First-principles data

We ran ωB97X-D3(BJ) on the reactant complex of the gas-phase ligand exchange MoCp2Cl2 + BH3 → MoHCp2Cl + BH2Cl (spin multiplicity 1) and found that its d(B–Cl) for the bond formed by the reaction is 2.02 angstrom and its Mayer bond order of the B–Cl bond formed in the reaction is 0.63. When the gas-phase ligand-exchange reaction BBr3 + TiCl4 → BBr2Cl + TiBrCl3 is calculated with ωB97X-D3(BJ), the interatomic distance R(B-Cl) of the newly created bond in the first product is 1.73 angstrom, the BO_Mayer(B–Cl) of the new bond in product 1 is 1.36, the charge on B in the first product from Hirshfeld population analysis is 0.11 e, the newly formed Ti–Br bond distance in product 2 is 2.30 angstrom, the Mayer bond order (MBO) of the newly formed Ti–Br bond in the second product is 1.21 and the charge on the titanium centre in the second product by Hirshfeld partitioning is 0.39 e. When the transition state for gas-phase ligand exchange between WHCl5 and BH3 to give WH2Cl4 and BH2Cl (2-step reaction in the singlet state, step 2) is calculated with ωB97X-V, the d(B–Cl) for the bond formed by the reaction is 1.79 angstrom and the Mayer bond order of the B–Cl bond formed in the reaction is 1.12.